Computed values

[PBEsol on HSE06 geometries] monoclinic ZrO2 (space group P21/c), Ga on Zr's site next to Ge on Zr's site, charge 0, spin 1/2, about C1 symmetry, nucleus: Zr with 7 O at 2.07 to 2.24 Å, 3.89 Å from the atom with the most spin (remark: a lower, rearranged state exists): ⁹¹Zr quadrupole coupling constant CQ = -31.0 MHz, net spin within the atom's Voronoi cell = 0.001 electrons